## TaW₅ [C2/m], V_W⁰ (site 3 of 3), 36-atom cell, Ta-rich growth conditions
HSE06 hybrid DFT results
remark: doubtful: it includes the strain energy of another functional's geometry
E_form: 4.64 eV

## Rb₂TcF₆ [P3̄m1], V_Rb⁰, 27-site supercell, all Δμ = 0 relative to the elemental phases
PET-MAD-S 1.6 (machine-learned potential) results
E_form: 3.97 eV

## ordered Sc₀.₁₂₅In₀.₈₇₅N [C2/m], V_N⁰ (site 1 of 4), 32-site supercell, all Δμ = 0 relative to the elemental phases
r2SCAN+D3(BJ)-ATM results
E_form: 2.66 eV

## La3TiPd12 [P4/mmm], neutral Pd vacancy (site 3 of 5), 32-atom cell, from the pure elements
r2SCAN meta-GGA results
E_form: 1.39 eV

## Zr4GeP2 [P21/m], neutral Zr vacancy (next to 2 Ge and 2 P), 28-atom cell, from the pure elements
optB88-vdW results
remark: doubtful: it includes the strain energy of another functional's geometry
E_form: 2.81 eV

## CaAl₂Se₄ [Cccm], Alᵢ⁰, 28-site supercell, all Δμ = 0 relative to the elemental phases
r2SCAN+D3(BJ) results
remark: doubtful: it includes the strain energy of another functional's geometry
E_form: 2.80 eV

## ordered InP₀.₆₂₅Sb₀.₃₇₅ [Cm], V_In⁰ (site 2 of 8), 32-site supercell, all Δμ = 0 relative to the elemental phases
MS1 results
remark: doubtful: it includes the strain energy of another functional's geometry
E_form: 1.81 eV

## ZrTaIr₂ [P4/mmm], Ir_Zr⁰, 32-site supercell, all Δμ = 0 relative to the elemental phases
r2SCAN+SOC results
remark: doubtful: it includes the strain energy of another functional's geometry
E_form: 0.54 eV

## InGa3Se4Te2 [Cm], neutral F interstitial, 30-atom cell, from the pure elements
r2SCAN meta-GGA results
E_form: -2.07 eV

## ScAl₅N₆ [P3m1], V_Al⁰ (site 3 of 5), 48-site supercell, all Δμ = 0 relative to the elemental phases
HSE06 hybrid DFT results
E_form: 9.35 eV

## Ga3Al3P5Sb [Cm], neutral Al interstitial, 36-atom cell, from the pure elements
GGA-PBEsol results
E_form: 2.87 eV

## ScRhNi₂B [P4/mmm], V_Rh⁰, 30-site supercell, all Δμ = 0 relative to the elemental phases
r2SCAN+rVV10 results
remark: doubtful: it includes the strain energy of another functional's geometry
E_form: 0.06 eV

## La₂Ni₉Si [Cmmm], V_Ni⁰ (site 2 of 4), 36-site supercell, all Δμ = 0 relative to the elemental phases
r2SCAN meta-GGA results
E_form: 1.63 eV

## NbCo2Sn [Pmma], neutral Sn vacancy (14-fold site), 32-atom cell, from the pure elements
MACE-MPA-0 (machine-learned potential) results
E_form: 2.28 eV

## ordered MoSe₁.₅Te₀.₅ [R3m], V_Mo⁰ (next to 6 Se), 24-site supercell, all Δμ = 0 relative to the elemental phases
N12 results
remark: doubtful: it includes the strain energy of another functional's geometry
E_form: 5.52 eV

## NbVW₂ [F4̄3m], Nb_W⁰ (next to 4 V and 4 W), 32-site supercell, all Δμ = 0 relative to the elemental phases
PET-MAD-S 1.6 (machine-learned potential) results
E_form: 0.27 eV

## BaPdSb₂ [P2₁/m], V_Pd⁰, 32-site supercell, all Δμ = 0 relative to the elemental phases
PET-MAD-S 1.6 (machine-learned potential) results
E_form: 1.30 eV

## GaGe₂Sb [I4̄2d], Ga_Sb⁰, 32-site supercell, all Δμ = 0 relative to the elemental phases
optB88-vdW results
remark: doubtful: it includes the strain energy of another functional's geometry
E_form: -0.15 eV

## Ni2GaGeO6 [R3], neutral O vacancy (site 1 of 2), 40-atom cell, from the pure elements
OFR2 results
remark: doubtful: it includes the strain energy of another functional's geometry
E_form: 3.36 eV

## Ni6BSi2 [P31m], neutral Ni vacancy (13-fold site), 27-atom cell, from the pure elements
HSE06 hybrid DFT results
remark: doubtful: it includes the strain energy of another functional's geometry
E_form: 1.22 eV

## LaYAsSb [R3m], neutral Sb-on-As antisite, 28-atom cell, from the pure elements
HSE06 hybrid DFT results
remark: doubtful: it includes the strain energy of another functional's geometry
E_form: 0.71 eV

## Li₅NBr₂ [Immm], Br_N⁰, 40-site supercell, all Δμ = 0 relative to the elemental phases
vdW-DF-C09 results
remark: doubtful: it includes the strain energy of another functional's geometry
E_form: 2.46 eV

## Ga₅AlP₄Sb₂ [Pmm2], V_Ga⁰ (site 2 of 3), 48-site supercell, all Δμ = 0 relative to the elemental phases
vdW-DF3-opt2 results
remark: doubtful: it includes the strain energy of another functional's geometry
E_form: 2.01 eV

## Na₄TiO₄ [P1̄], V_Na⁰ (site 2 of 4), 36-site supercell, all Δμ = 0 relative to the elemental phases
HSE06 hybrid DFT results
remark: doubtful: it includes the strain energy of another functional's geometry
E_form: 4.35 eV